DFT results

According to PBE, neutral N_{i} in B2 RuAl (space group Pm-3m, cubic) (32-atom supercell) has a density of states within about 0.4 eV of the Fermi energy of 0.673 states/eV per atom.
At the r2SCAN level, vanadium on the Ta site in Ta4BC (space group P4/mcc, tetragonal) (1 of 16 replaced) (remark: doubtful: the cells may differ in a second way, such as a distortion that only some of them made, so their differences needn't come from the stated change) shows a density of states within about 0.4 eV of the Fermi energy of 0.427 states/eV per atom.
According to AM05, neutral Ge_{Si} (site 2 of 3) in ordered SnSi1.5Ge0.5C2 (space group Cm, monoclinic) (30-atom supercell) has a density of states within about 0.4 eV of the Fermi energy of 0.159 states/eV per atom.
At the BLYP level, C15 TaV2 (space group Fd-3m) shows a density of states within about 0.4 eV of the Fermi energy of 1.304 states/eV per atom.
According to PBE, HfW3Al2C2 (space group P3m1, trigonal) has a density of states within about 0.4 eV of the Fermi energy of 0.428 states/eV per atom.
According to PBE, Zn substituting for Pt in PtPdSi2 (space group Pmn21) (25% Zn) has a density of states within about 0.4 eV of the Fermi energy of 0.287 states/eV per atom.
At the PBE level, TaSi (space group Fm-3m) shows a density of states within about 0.4 eV of the Fermi energy of 0.595 states/eV per atom.
According to LAK, PdPtGe2 (space group Pmn21, orthorhombic) has a density of states within about 0.4 eV of the Fermi energy of 0.250 states/eV per atom.
According to PBE, dhcp Al has a density of states within about 0.4 eV of the Fermi energy of 0.405 states/eV per atom.
At the revTPSS level, S substituting for P in Cu3Zn3P4 (space group P-43m) (25% S) shows a density of states within about 0.4 eV of the Fermi energy of 0.363 states/eV per atom.
According to r2SCAN, In2GaSb3 (space group P3m1, trigonal) has a density of states within about 0.4 eV of the Fermi energy of 0.033 states/eV per atom.
According to rev-vdW-DF2, SbTaS2Se2 (space group P-6m2) has a density of states within about 0.4 eV of the Fermi energy of 0.555 states/eV per atom.
At the PBE level, neutral Al_{Ni} (site 2 of 2) in Ru3IrNi2Al6 (space group P4mm, tetragonal) (24-atom supercell) shows a density of states within about 0.4 eV of the Fermi energy of 0.353 states/eV per atom.
At the revTPSS level, a neutral Ti vacancy (next to 2 C and 4 N) in Ti3CN2 (space group P21/m) (24-atom cell) shows a density of states within about 0.4 eV of the Fermi energy of 0.236 states/eV per atom.
At the PBE level, a neutral V-on-Mo antisite in VMoN2 (space group P-3m1) (36-atom cell) shows a density of states within about 0.4 eV of the Fermi energy of 0.465 states/eV per atom.
At the r2SCAN level, W_{Zr} (site 2 of 2) in ordered Hf0.25Zr0.5Ti0.25N (space group P2/m, monoclinic) (1 of 8 replaced) shows a density of states within about 0.4 eV of the Fermi energy of 0.348 states/eV per atom.